Calculated properties

With PBEsol ΔSCF on r2SCAN geometries, we obtain for the vacancy–Al complex (Vac_O–Al_Sn) in rutile tin dioxide (charge +1, atom: Sn with 5 O at 1.97 to 2.04 Å, 2.3 Å from the defect) (remark: such values missed their lab check, which had only other elements) a Sn 3d binding energy shift with respect to the pristine bulk of 0.82 eV.